## tetragonal DyGa4Ti2 (I4/mmm, tetragonal)
DFT-r2SCAN results
shear modulus: 62 GPa
Young's modulus: 156 GPa

## rhombohedral barium hexafluorosilicate (BaSiF6) (R-3, rhombohedral)
DFT-r2SCAN results
formation energy: -3.84 eV/atom
observed: BaSiF6 (R-3m): formation enthalpy -2894 kJ/mol (298 K)

## rhombohedral BBa2BrN2 (R-3m, rhombohedral)
diffusion Monte Carlo on cohesion (with LDA's fixed nodes, against r2SCAN) results
correction by diffusion Monte Carlo to the cohesive energy: -0.10 eV per atom

## orthorhombic tricobalt carbide (Co3C) (Pnma, orthorhombic), (001)-oriented surface
DFT-r2SCAN results
work function: 4.79 eV

## cubic Fe2GaTi (Fm-3m, cubic)
DFT-r2SCAN results
net magnetic moment: 0.92 μB/atom

## hexagonal BBeZr (P-6m2, hexagonal)
DFT-r2SCAN results
formation energy: -0.63 eV/atom

## orthorhombic S2Sc4Si (010) (Cmmm, orthorhombic)
DFT-r2SCAN results
surface energy: 0.81 J/m2

## C4H4N8 (P21/c)
DFT-r2SCAN results
density: 1.56 g/cm³
energy above competing phases: 279 meV/atom
cohesive energy: 4.73 eV/atom

## tetragonal Al3Mn (I4/mmm, tetragonal), double counting: fixed, kelvin: 600
r2SCAN+DMFT at 600 K with a fixed double counting, paramagnetic results
paramagnet's gap by DMFT: 0.0 eV
largest instantaneous local moment along one axis by DMFT: 2.32 μB
observed: Al3Mn (phase not stated): band gap 0 eV (metallic, no gap)

## MnC4H2N8·6H2O (P-1)
r2SCAN+rVV10 results
density: 1.75 g/cm³
energy above competing phases: 185 meV/atom
cohesive energy: 4.25 eV/atom

## ZnIn2SiN4 (I-42m)
AFQMC on cohesion (with the RPA's size correction) results
cohesive energy by AFQMC: 4.322 eV per atom
share of the cohesive energy that comes from correlation: 49 %

## rhombohedral Mg2Pt3Sn2 (R3m, rhombohedral)
DFT-r2SCAN results
density: 11.21 g/cm³
energy above competing phases: 43 meV/atom
cohesive energy: 4.54 eV/atom
states at Fermi level: 0.37 per eV per atom